Simulation summary

Crystal  Space group  Case  Theory  Remark  Result
4H-SiC  P6$_3$mc  boron-on-silicon substitution adjacent to a boron-on-silicon substitution ($\mathrm{B_{Si}}$–$\mathrm{B_{Si}}$)  r²SCAN  -  binding energy (positive if they attract) (B_Si(-1) + B_Si(-1) → B_Si–B_Si(-2)) -0.55 eV
LaMg$_3$Bi$_3$  R$\bar{3}$  native magnesium interstitial ($\mathrm{Mg_{i}}$), defect formation energy minimized over growth conditions  r²SCAN+rVV10 with HSE06 band edges  further charges may be stable  formation energy with Fermi level at valence band top (charge +2) -0.92 eV; formation energy with Fermi level at valence band top (charge +1) 0.07 eV; formation energy with Fermi level at valence band top (charge 0) 1.09 eV
Ca$_5$MnO$_6$(201) slab  C2/m  outermost layer a half-occupied layer of Mn, subsurface O, from the bulk band edges  HSE06  -  electron affinity -0.2 eV
barylite-1O (BaBe$_2$Si$_2$O$_7$)  -  antisite beryllium on the silicon sublattice ($\mathrm{Be_{Si}}$)  r²SCAN with HSE06 band edges  further charges may be stable  emission width at 300 K (electron capture at charge -1) 0.88 eV
Mg$_5$NiO$_6$(131) slab  C2/m  outermost layer Mg$_5$NiO$_6$, subsurface Mg$_5$NiO$_6$  r²SCAN+U  -  calculated gap at face 3.32 eV
monoclinic HfO$_2$  P2$_1$/c  indium-on-hafnium substitution adjacent to a lanthanum-on-hafnium substitution ($\mathrm{In_{Hf}}$–$\mathrm{La_{Hf}}$)  HSE06  shallow levels aren't counted  lowest stable charge -2 e
SrSn$_2$Cl$_6$·5H$_2$O  C2/c  antisite oxygen on the chlorine sublattice ($\mathrm{O_{Cl}}$), crystallographic site 8f, atomic coordinates (0.14, 0.17, 0.96)  r²SCAN+rVV10 with HSE06 band edges  -  zero phonon line (electron capture at charge 0) 3.58 eV; relaxation energy (electron capture at charge 0) 1.43 eV; mean phonon energy (electron capture at charge 0) 46 meV; lower bound on the Huang Rhys factor (electron capture at charge 0) 31.1; classical barrier to nonradiative capture (electron capture at charge 0) 0.81 eV; emission peak if radiative (electron capture at charge 0) 2.16 eV
La3NiRh3Ge4  Immm  random alloy  r²SCAN  -  volume 20 Å³/atom
KSi$_2$P$_3$(001) slab  C2/c  outermost layer P, subsurface K  r²SCAN  -  tensile surface stress averaged over directions 0.3 N/m
KCdCl$_3$(100) slab  Pnma  outermost layer Cl, subsurface K, from the bulk band edges  HSE06  -  ionization energy 8.2 eV
CaP$_4$(001) slab  P2$_1$/c  outermost layer a half-occupied layer of P, subsurface Ca, from the bulk band edges  HSE06  -  ionization energy 3.9 eV
Sr$_3$P$_{14}$  P2$_1$/c  silicon-on-phosphorus substitution ($\mathrm{Si_{P}}$), 4e site (0.38, 0.71, 0.73)  r²SCAN with HSE06 band edges  further charges may be stable  zero phonon line (electron capture at charge 0) 1.74 eV; relaxation energy (electron capture at charge 0) 0.54 eV; mean phonon energy (electron capture at charge 0) 31 meV; lower bound on the Huang Rhys factor (electron capture at charge 0) 17.4; classical barrier to nonradiative capture (electron capture at charge 0) 0.66 eV; emission peak if radiative (electron capture at charge 0) 1.20 eV
HfNbC$_2$(10$\bar{1}$4) slab  R$\bar{3}$m  outermost layer HfNbC$_2$, subsurface HfNbC$_2$  r²SCAN  -  outer atoms move out from slab middle (C) 0.02 Å; outer atoms move out from slab middle (Hf) -0.06 Å; outer atoms move out from slab middle (Nb) -0.16 Å
BaAs$_2$O$_6$  C2/c  interstitial hydrogen ($\mathrm{H_{i}}$)  r²SCAN with HSE06 band edges  -  emission width at 300 K (hole capture at charge -1) 0.73 eV
Ba$_3$SiO$_5$  I4/mcm  vacant barium site ($\mathrm{Va_{Ba}}$), 8h position, fractional coordinates 0.18, 0.68, 0, optimal growth conditions for forming this defect  r²SCAN with HSE06 band edges  further charges may be stable  formation energy with Fermi level in mid gap -0.74 eV
α-quartz SiO$_2$  P3$_2$21  hafnium-on-silicon substitution adjacent to a vacant oxygen site ($\mathrm{Hf_{Si}}$–$\mathrm{Va_{O}}$)  PBE0  Hf_Si–v_O(+2) may not be converged  transition level above valence band (+2/0) 3.62 eV
DyCoIn5  P4/mmm  (112) surface, ending in 2 In over DyCoIn  r²SCAN  -  outer atoms move out from slab middle (In) 0.15 Å
TiW  Amm2  (001) surface, ending in 3 W over Ti  r²SCAN  -  work function 4.7 eV
MgHgSe2  P3m1  interstitial Se  r²SCAN+rVV10 with HSE06 band edges  -  zero phonon line (electron capture at charge +1) 0.73 eV; relaxation energy (electron capture at charge +1) 0.37 eV; emission peak if radiative (electron capture at charge +1) 0.36 eV; emission width at 300 K (electron capture at charge +1) 0.33 eV
Cu$_2$ZnSiSe$_2$S$_2$  C2  aluminum-on-zinc substitution ($\mathrm{Al_{Zn}}$)  HSE06  -  transition level above valence band (+1/0) 2.03 eV; transition level below conduction band (+1/0) 0.03 eV
YMgNi2  Amm2  Ni migration by the interstitial mechanism, path: the easiest that leads in all three directions  r²SCAN on a learned potential's paths  -  migration barrier in all three directions 1.14 eV
La$_3$Ir$_{0.875}$Ta$_{0.125}$O$_7$  Cmcm  disordered solid solution  r²SCAN  -  mixing energy -2.5 meV/atom; interaction parameter -0.256 eV per shared site; density 7.42 g/cm³; volume above Vegard's law 0.5 %
Bi  I4/mmm  -  r²SCAN+rVV10  -  layer strain when freed 1.0 %; layer spacing in the crystal 6.34 Å; shortest contact between layers 4.02 Å
BaYAuTeSe$_2$(130) slab  Cmcm  outermost layer Au, subsurface Ba, from the bulk band edges  HSE06  -  electron affinity 2.5 eV